DFT results

r²SCAN predicts that Y4Mg3Ir2 in P2/m has an electron-phonon resistivity at 300 K of 48.7 μΩ·cm.

an index that was given by hand predicts that orthorhombic CaTiO3 in Pnma (gap: HSE06, wavelength: 193, period: 100, width: 30, height: 150) (remark: with an index that was given by hand) has a wire-grid polarisation extinction ratio for 193 nm light of 29.2 dB, a pass-axis transmittance of the wire grid at 193 nm of 28 %, a film RI at 193 nm of 1.96 and an imaginary part of the film's refractive index at 193 nm of 1.35.

r²SCAN gives SrZnAs2O7 in P21/c a theoretical band gap E_g of 3.79 eV.

r²SCAN+U gives Nd3FeO6 in Cmc21 a phonon mean free path at 50% cumulative lattice thermal conductivity at 300 K (BTE, r2SCAN+U) of 61.9 nm and a 4-phonon to total scattering rate ratio τ_4ph⁻¹/τ_tot⁻¹ for heat-carrying modes (phonon BTE, r2SCAN+U, 300 K) of 5.0 %.

Meep, on r²SCAN predicts that MnPdAs in P-62m has a wire-grid polarisation extinction ratio for 193 nm light of 22.7 dB and a pass-axis transmittance of the wire grid at 193 nm of 28 %.

anisotropic Eliashberg theory in r²SCAN predicts that NaCl-type GaTe has an anisotropic Migdal–Eliashberg critical temperature T_c calculated with r²SCAN of 3.4 K.

r²SCAN+rVV10 predicts that In2AlP3 in I-4m2 has a volume of 23.6 Å^3/atom.

PBE0 predicts that PbZrO4 in I41/a has a theoretical minimum direct band gap of 3.87 eV, a theoretical fundamental gap including spin–orbit effects of 3.90 eV, a D_calc of 8.35 g/cm3 and an E_compound − E_competing phases of 58 meV/atom.